Simulation summary

With PBEsol, we obtain for InTi4O2S in No. 187 a softest optical mode frequency at q = 0 (negative if unstable) of 81.43 1/cm, an e-ph resistivity at 300 K (I ∥ ab) of 62.58 μΩ-cm, a c-axis electron-phonon resistivity at 300 K of 123.1 μΩ-cm, an electron-phonon coupling strength λ of 0.971 and an average distance an electron travels between collisions at 300 K of 1.686 nm.
With SevenNet-0 (machine-learned potential), we obtain for Al4Ru3Fe in No. 123 a softest optical mode frequency at q = 0 (negative if unstable) of 79.38 1/cm.